Calculated properties

Sodium in an interstitial position (Na_i) in alpha-quartz O2Si (using elemental reference phases for the atomic chemical potentials) was studied in rev-vdW-DF2 with HSE06 band edges (remark: a lower state may be missing; not checked against measurements), where its energy of defect formation with the Fermi level at the gap centre equals -1.06 eV and its most stable charge state with the Fermi level at midgap equals 1 e.
Within r2SCAN, a tantalum vacancy (V_Ta) in body-centered cubic Ta (remark: the same calculation in PBEsol missed its lab check) is found to have a relaxation volume of -8.2 Å3, a dE_f/dε for biaxial strain in the (110) plane, tension positive of 99 meV/% and a formation energy change per unit tensile strain under [100] uniaxial stress of 26 meV/%.